Formula; Space group; Case; Theory; Remark; Result; experimental value
In2Al4P5Sb; Cm, #8; neutral P antisite on the Al site (site 4 of 4), supercell of 36 atoms; DFT (r2SCAN); -; "calculated widest gap in the density of states around E_F 0.412 eV; calculated energy gap between occupied and unoccupied states 0.412 eV"; -
IrPt8; I4/mmm; (110) surface, 11.7 Å film; optB88-vdW; -; electronic DOS in a window of about ±0.2 eV centered on the Fermi energy 1.917 states/eV per atom; -
BiTeO4; P1, #1; Sb at the Te position (3-fold site), site fraction 1/8; hybrid DFT (HSE06); -; "calculated widest gap in the density of states around E_F 1.497 eV; calculated energy gap between occupied and unoccupied states 1.181 eV; net μ_spin per cell 1 Bohr magnetons; largest local spin magnetic moment μ_spin 0.157 Bohr magnetons"; -
Co5Pt2; C2/m; (001) surface, 17.1 Å film; N12; -; workfunction 4.3 eV; -
Sc5IrPt4; P4/mmm; -; DFT (r2SCAN); -; electronic DOS in a window of about ±0.4 eV centered on the Fermi energy 0.565 states/eV per atom; -
SrMgHfPt2; I-4m2; (100) surface, 6.5 Å film; TM; -; electronic DOS in a window of about ±0.2 eV centered on the Fermi energy 0.512 states/eV per atom; -
intermetallic Sc4TiIn5; P4/mmm, #123; (110) surface plane, 6.6-Å-thick slab; DFT (LDA); -; "electronic DOS in a window of about ±0.2 eV centered on the Fermi energy 1.265 states/eV per atom; spin polarization around the Fermi energy -3.09 %; largest local spin magnetic moment μ_spin 0.900 Bohr magnetons"; -
Ta3In2Se6; R32; (10-11) surface, 5.0 Å film; DFT (PBEsol); -; "average nearest-neighbor distance ⟨d_NN⟩ 2.605 Å; separation of the film's two opposite outermost atomic planes 4.755 Å; minimum nearest-neighbour distance 2.520 Å"; -
lanthanum copper aluminum silicide LaCuAlSi2; I-4m2, #119; (100) surface plane, 8.1-Å-thick slab; r2SCAN+SOC; doubtful; electronic DOS in a window of about ±0.2 eV centered on the Fermi energy 0.305 states/eV per atom; -
1T-vanadium disulfide; P-3m1, #164; -; rVV10; -; "electronic DOS in a window of about ±0.4 eV centered on the Fermi energy 0.622 states/eV per atom; spin polarization around the Fermi energy 12.36 %; largest local spin magnetic moment μ_spin 0.596 Bohr magnetons"; -
magnesium hafnium oxide MgHf2O5; Cmcm, #63; (001) surface plane, 10.4-Å-thick slab; DFT (r2SCAN); -; electron affinity χ 1.5 eV; -
Rb2InBr5; P4/mmm; -; PET-MAD-S 1.6 (machine-learned potential); -; average volume per atom 39 Å³/atom; -
tungsten titanium oxide WTi3O8; Immm, #71; (010) surface plane, 9.8-Å-thick slab; DFT (PBEsol); doubtful; surface energy 1.0 J m⁻²; -
MgCd3Se4; P-43m; Sb substituting for Se, 1 in 16; hybrid DFT (HSE06); -; "calculated widest gap in the density of states around E_F 1.425 eV; calculated energy gap between occupied and unoccupied states 0.000 eV"; -
intermetallic Ca2Rh; Fm-3m, #225; -; HSEsol; -; calculated energy gap 0.0 eV; -
iron aluminum silicide Fe14AlSi; P4/mmm, #123; -; DFT (r2SCAN); -; "a-axis lattice constant 5.753 Å; cell length c 5.667 Å"; -
Mg5BeS3Te3; Cm, #8; -; hybrid DFT (HSE06); -; calculated energy gap 3.1 eV; -
intermetallic MnReIr8; P4/m, #83; -; DFT (PBEsol); -; "formation energy referenced to the I4/m phases of MnIr4 and ReIr4 1.286 meV atom⁻¹; Hill-averaged Poisson ratio 0.238; longitudinal sound velocity v_l (polycrystalline) 5.479 km/s; polycrystalline transverse sound velocity 3.214 km/s; Debye temperature Θ_D from the average sound velocity 441.7 K"; -
Ag4Al3; C2/m; -; PET-OMat-S (machine-learned potential); -; average volume per atom 17 Å³/atom; -
full-Heusler Co2FeAl; -; Zn at the Al position, site fraction 1/8; DFT (PBEsol); -; "electronic DOS in a window of about ±0.4 eV centered on the Fermi energy 0.437 states/eV per atom; spin polarization around the Fermi energy 2.20 %; net μ_spin per cell 38.85 Bohr magnetons; largest local spin magnetic moment μ_spin 2.729 Bohr magnetons"; -
D019 Ti3Sn; -; -; DFT (r2SCAN); -; formation energy -0.3 eV atom⁻¹; -
magnesium nickel silicide MgNiSi3; I4mm, #107; neutral Si antisite on the Mg site, 25-atom simulation cell, with respect to the elemental phases; MACE-MPA-0 (machine-learned potential); -; E_form 1.5 eV; -
Au5Zn2Al2; C2/m; (001) surface, 5.2 Å film; HSE12s; -; calculated energy gap 0.0 eV; -
CaIrP; -; (100) film, about 8 Å thick (on the ordered crystal's own axes), with Ba for the outermost Ca; HISS; doubtful; workfunction 2.9 eV; -
strontium nickel fluoride SrNi2F6; P-31m, #162; Cu at the Ni position, site fraction 1/6; DFT (r2SCAN); -; "net μ_spin per cell 11 Bohr magnetons; largest local spin magnetic moment μ_spin 1.756 Bohr magnetons"; -
germanium monoxide; Imm2, #44; -; hybrid DFT (HSE06); doubtful: it includes the strain energy of another functional's geometry; formation energy -1.1 eV atom⁻¹; GeO (phase not stated): formation enthalpy = -248.9 kJ/mol (anhydrous black form)
indium gallium arsenide InGa4As5; Cm, #8; (010) surface plane, 8.1-Å-thick slab; DFT (PBEsol); -; electron affinity χ 4.0 eV; -
In4GaAsSb4; Imm2; neutral Sb vacancy (site 3 of 4), 30-atom cell, from the pure elements; DFT (LDA); doubtful: it includes the strain energy of another functional's geometry; E_form 2.6 eV; -
intermetallic Pd5Al6; C2/m, #12; (110) surface plane, 11.0-Å-thick slab; optB86b-vdW; doubtful: it includes the strain energy of another functional's geometry; surface energy 1.8 J m⁻²; -
IrO2; Pa-3; As substituting for Ir, 1 in 16; DFT (PBEsol); -; electronic DOS in a window of about ±0.4 eV centered on the Fermi energy 0.565 states/eV per atom; -
Zr4CuC2N; R-3m, #166; neutral N antisite on the C site, 32-atom simulation cell, with respect to the elemental phases; r2SCAN+SOC; doubtful: it includes the strain energy of another functional's geometry; E_form -1.9 eV; -
intermetallic TiAu4; I4/m, #87; Hf at the Au position, doped with 6.25% hafnium; DFT (r2SCAN); -; electronic DOS in a window of about ±0.4 eV centered on the Fermi energy 0.662 states/eV per atom; -